Ru-site Ti in amorphous Ru$_{80}$P$_{20}$, mean across local environments, one per site / PBEsol on r²SCAN geometries (remark: the same calculation in r2SCAN missed its lab check; a learned potential made the glass; sites were chosen for an easy hop of the host's atom) / ΔQ relative to Ru self-diffusion (ΔE$_m$ − E$_b$, vacancy mechanism, E$_b$ > 0 for attraction) -0.87 eV
initially bare TiN(100), after adsorbing 16.8 F per nm², reaction F(g) → F(surface), 0.71 nm² cell / r²SCAN+rVV10 (remark: not checked against measurements; a rebuilt layer, which a real surface needn't reach; the slab may be too thin) / mean energy of reaction for building up this coverage from zero -4.88 eV
indium(III) nitride, Ru incorporated on the In sublattice ($\mathrm{Ru_{In}}$) / DFT-r2SCAN / Bader charge on Ru for defect charge state q = +3 1.61 e / Bader charge on Ru for defect charge state q = +2 1.47 e
4H-carborundum, Al–vacancy complex ($\mathrm{Al_{Si}}$–$\mathrm{V_{C}}$), 4H polytype, charge 0, spin 1/2, on the hexagonal site of C and the quasi-cubic site of Si, about Cs symmetry, nucleus: C with 4 Si at 1.87 to 1.89 Å, 4.88 Å from the atom with the most spin, mean of 2 alike / r²SCAN on HSE06 geometries / Voronoi spin population of the atom 0.030 electrons
amorphous HfO$_2$ with 6.7 OH/nm², reaction Ru(C6H6)(chd) → Ru(C6H6)* + chd (Ru(C6H6)(chd) = (benzene)(1,3-cyclohexadiene)ruthenium), cell footprint 1.19 nm² / r²SCAN+rVV10 (remark: one patch of a glass that a learned potential made) / length of the new Ru-O bond in the product 2.38 Å
HfOsSi in P-62m, r2SCAN structure / HSE06 + Boltzmann transport with a constant mean free path (remark: not checked against measurements) / transverse ordinary magnetoresistance Δρ/ρ$_0$ (three-axis mean, B × mean free path = 100 T·nm) 1.3 % / transverse ordinary magnetoresistance Δρ/ρ$_0$ (three-axis mean, B × mean free path = 1000 T·nm) 50 % / orbital magnetoresistance with field parallel to current (average of three axes, B times mean free path = 100 T nm) 0.56 % / orbital magnetoresistance with field parallel to current (average of three axes, B times mean free path = 1000 T nm) 12 %
a-InGaZnO (In:Ga:Zn = 5:1:6), O atom (bonded to 3 In and 1 Zn; 2.70 Å from the defect) at an O vacancy holding one H (charge -1; as H on metal; the missing O was bonded to 2 In and 2 Zn; nearest metals In at 1.6 Å, In at 1.9 Å, In at 2.5 Å, Zn at 2.5 Å and Zn at 2.8 Å) / LAK on r²SCAN geometries (remark: such values missed their lab check; a learned potential made the glass; it may ionize in a larger cell; metals trap two of the electrons, and in HSE06 such forms are almost never as stable as charge +1; includes a lasting rearrangement of the glass) / C_Q(¹⁷O) 3.02 MHz
gaseous Al(MeCp)Cl2, 10 Pa in 100 Pa of N2 / unimolecular rate theory on PBE0-D3(BJ) (remark: the same calculation in ωB97M-V missed its lab check on main-group rates) / log10 of the upper limit to the total single-step unimolecular decomposition rate in s⁻¹ at 100 °C -16.7 / log10 of the upper limit to the total single-step unimolecular decomposition rate in s⁻¹ at 200 °C -10.4 / log10 of the upper limit to the total single-step unimolecular decomposition rate in s⁻¹ at 300 °C -6.3 / log10 of the upper limit to the total single-step unimolecular decomposition rate in s⁻¹ at 400 °C -3.4 / temperature at which the upper bound on the total single-step unimolecular decomposition rate constant reaches 0.01 s⁻¹ 460 °C
polar orthorhombic (Pca21) HfO2 with Ce on 6.25% of the cation sites, stress-free, one quasi-random Hf30Ce2O64 cell, uniform polarization reversal with the polar and spacer layers swapping roles / DFT (LDA) (remark: not checked against measurements) / total energy change on polarization reversal with the dopant configuration frozen 0.0 meV per formula unit / P$_s$ = ΔP/2 along the c axis 54.1 μC/cm²
[VOF$_2$(HF)$_2$(H$_2$O)]⁺ in aqueous solution, distorted octahedral coordination, spin singlet / ωB97M-V/SMD//B3LYP-D4 with no outer waters / HOMO eigenvalue -13.799 eV / E$_{LUMO}$ (possibly a diffuse state) -2.323 eV / solvation free energy (continuum model) -354.0 kJ/mol / dipole moment in the center-of-mass frame 11.91 D
the gas-phase reaction Ir(allyl)(chd) + NH3 → Ir(NH2)(chd) + propene, chd: 1,3-cyclohexadiene / transition-state theory on PBE0-D3(BJ) (remark: not checked against measurements; the barrier from the reactants' complex may be much higher) / log10(k′/s⁻¹), with k′ the pseudo-first-order rate constant at 100 Pa co-reactant and 200 °C -4.0 / log10(k′/s⁻¹), with k′ the pseudo-first-order rate constant at 100 Pa co-reactant and 300 °C -2.9 / log10(k′/s⁻¹), with k′ the pseudo-first-order rate constant at 100 Pa co-reactant and 400 °C -2.2
(010)-oriented 180° domain boundary in polar orthorhombic Hf$_{0.5}$Zr$_{0.5}$O$_2$, space group Pca2_1, with the tetragonal pattern reversed and the polar layers shifted by half a cell, cations ordered in planes that alternate along c, at -2% biaxial strain across the polar axis / r²SCAN+rVV10 (remark: not checked against measurements) / domain wall energy 348.9 mJ/m² / barrier to translate the whole wall by one step with each O remaining in its original cation tetrahedron 295.4 mJ/m² / field needed for barrier-free propagation of the wall as a whole at T = 0 K (oxygen stays in the same cation tetrahedron) 24 MV/cm / polarization jump across the domain wall, O kept within its cation tetrahedron 120.7 μC/cm² / expansion normal to the domain wall 6 pm
neutral Cr atom interacting with a neutral Y atom in vacuum, lowest-lying state found, unrestricted orbitals / scalar-relativistic r²SCAN / ⟨S²⟩(R = 0.6 Å) 0.75 / ⟨S²⟩(R = 0.7 Å) 0.75 / ⟨S²⟩(R = 0.8 Å) 0.76 / ⟨S²⟩(R = 0.9 Å) 0.76 / ⟨S²⟩(R = 1 Å) 0.75 / ⟨S²⟩(R = 1.1 Å) 0.75
α-cristobalite SiO$_2$(101) slab terminated by 4.9 single Si–OH groups per nm² of surface, etch step (*CH2)(*O)2SiF + HF(g) + NH3(g) → (*CH2)(*O)SiF2 + *OH + NH3(g) (HF breaking the Si-O back bond, with NH3 as the proton's relay; CH2 in place of one of the site's O neighbours), computational cell spanning 1.63 nm² in the surface plane / RPBE//r²SCAN+rVV10 (remark: r2SCAN+rVV10 missed its lab check on barriers) / transition-state energy relative to the separated reactants 0.44 eV / ΔE‡_rev (from an intermediate) 0.01 eV
gas-phase dissociative electron attachment e⁻ + TaCl3(OiPr) → TaCl3⁻ + OiPr / B2GP-PLYP-D3(BJ)//ωB97X-D3(BJ) (remark: not checked against measurements; a ground state's spin is unsure) / thermodynamic energy threshold E$_{thr}$ at 0 K 3.56 eV
amorphous InGaZnO$_4$ with a low mass density of 5.24 g cm⁻³, In atom (bonded to 4 O; to 5 O without the defect; 2.44 Å from the defect) at an O vacancy holding two H (charge 0; as two H on metals; the missing O was bonded to 2 In and 1 Ga; nearest metals Ga at 1.8 Å, In at 2.3 Å, In at 2.4 Å, Ga at 3.2 Å and Ga at 3.4 Å) / DFT-r2SCAN (remark: not checked against measurements; a learned potential made the glass; with the core hole its sign may differ) / initial-state ΔBE(In 1s) vs. the In mean in the defect-free film 0.54 eV / In 1s BE shift (initial state only, same atom, defective minus pristine) 0.63 eV